DFT results

Within DFT (PBEsol), monoclinic Ga3In2N5 (C2) (uniaxial strain ε = -3% along [010]) is found to have a m_e* of 0.08 m0.
Within DFT (PBE), monoclinic Al2GaN3 (Cm) (+3.6% biaxial strain in (001), no Poisson relaxation) is found to have a m_e* of 0.23 m0.
Within DFT (PBE), Cu2InAlO4 (P312) is found to have a m_e* of 0.52 m0.
Within DFT (PBE), rhombohedral ZnMgSe2 (R-3m) is found to have a m_e* of 0.21 m0.
Within PBE+D3(BJ), orthorhombic Cd7S3Se2Te2 (Imm2) (biaxially strained by -1% in the (010) plane) is found to have a m_e* of 0.07 m0.
tetragonal SnSrBr4 (P4/nmm) was studied in DFT-LDA, where its m_e* equals 0.52 m0.
Within r2SCAN meta-GGA, orthorhombic InB2AlP4 (Amm2) (uniaxial strain ε = +2% along [001]) is found to have a m_e* of 0.49 m0.
tetragonal KRbH2 (P4/mmm) was studied in DFT (PBE), where its m_e* equals 0.52 m0.
Within DFT (PBE), Mn2SeSO8 (Amm2) (+2% biaxial strain in the (001) plane, other dimensions held) (remark: doubtful) is found to have a m_e* of 1.40 m0.
A sheet of GeO was studied in r2SCAN meta-GGA (remark: doubtful), where its m_e* equals 0.65 m0.
rhombohedral HfAl2CaO6 (R32) was studied in r2SCAN meta-GGA, where its m_e* equals 0.82 m0.
Within DFT (PBE), monoclinic Ge3Si3N8 (Pm) (biaxially strained by -3% in the (001) plane) is found to have a m_e* of 0.39 m0.
monoclinic hafnium oxide (external pressure of 7.5 GPa) was studied in WC, where its m_e* equals 1.28 m0.
orthorhombic Li4Cl3Br (Cmmm) was studied in DFT-LDA, where its m_e* equals 0.44 m0.
Within DFT (PBE), monoclinic Al6P3As2Sb (C2) (+1.2% shear deformation between [010] and [001]) is found to have a m_e* of 0.28 m0.
trigonal AlGa3Sc4N8 (P3m1) was studied in DFT (PBEsol), where its m_e* equals 0.29 m0.
Within rSCAN, monoclinic AlGaNa2O4 (C2/m) is found to have a m_e* of 0.37 m0.
Within DFT (PBEsol), hexagonal AlGaSc2O6 (P-6m2) is found to have a m_e* of 0.54 m0.
Within DFT (PBE), Al2AsSb (P3m1) is found to have a m_e* of 0.11 m0.
rhombohedral NaScF4 (R-3m) was studied in GLLB-SC (remark: doubtful), where its m_e* equals 6.78 m0.
trigonal GeSi5C6 (P31m) (biaxially strained by +1% in the (10-10) plane) was studied in DFT (PBE), where its m_e* equals 0.37 m0.
rhombohedral InBN2 (R3m) was studied in SCAN, where its m_e* equals 0.19 m0.
rhombohedral AlGaIn2O6 (R3) (biaxially strained by -0.8% in the (0001) plane) was studied in WC, where its m_e* equals 0.21 m0.
orthorhombic tin selenide (Pnma) (uniaxial strain ε = +1% along [100]) was studied in optB88-vdW (remark: doubtful: the k-points may have missed a band edge, or a crossing of bands), where its m_e* equals 0.22 m0.
Within DFT (PBEsol), tetragonal ZrHfPb2O6 (I4/m) is found to have a m_e* of 0.30 m0.
tetragonal hafnium titanate (I-4m2) (biaxially strained by -2.4% in the (001) plane) was studied in r2SCAN meta-GGA (remark: doubtful), where its m_e* equals 0.88 m0.
cubic perovskite rubidium lead bromide (cell parameters taken from CsPbBr3) was studied in DFT-LDA, where its m_e* equals 0.19 m0.
orthorhombic hafnium silicate (Cmmm) (+1.5% shear deformation between [010] and [100]) was studied in SCAN, where its m_e* equals 0.56 m0.
Within DFT (PBEsol), ferruccite (sodium tetrafluoroborate) (+1.2% shear deformation between [010] and [001]) is found to have a m_e* of 0.64 m0.
Within DFT (PBEsol), monoclinic AlGa3As3Sb (Cm) (uniaxial strain ε = +0.8% along [001]) (remark: doubtful: the gap is so narrow that the bands may be inverted) is found to have a m_e* of 0.04 m0.
aluminum nitride (uniaxial strain ε = +3% along [11-20]) was studied in r2SCAN meta-GGA, where its m_e* equals 0.31 m0.
Within r2SCAN meta-GGA, monoclinic NbLaBa2O6 (C2/m) (biaxially strained by -2.4% in the (010) plane) (remark: doubtful) is found to have a m_e* of 0.82 m0.